Calculated properties

B3LYP-D4/C-PCM with no outer waters predicts that aqueous [GaF5]²⁻ (trigonal bipyramidal, singlet) has a length of the shortest Ga–F bond of 1.863 angstrom and a greatest distance from Ga to a bonded F atom of 1.905 angstrom.

RPBE + a Boltzmann size-effect model gives GaPtLi2 in F-43m, no. 216 (averaged over orientations, single crystal with fully diffuse surfaces) (remark: not checked against measurements; its bulk resistivity comes from a calculation that missed its lab check) a 295 K resistivity of a square nanowire, 5 nm × 5 nm cross-section of 27.1 μΩ cm, a 295 K resistivity of a square nanowire, 10 nm × 10 nm cross-section of 18.3 μΩ cm, a 295 K resistivity of a square nanowire, 20 nm × 20 nm cross-section of 13.8 μΩ cm and a 295 K resistivity of a square nanowire, 50 nm × 50 nm cross-section of 11.3 μΩ cm.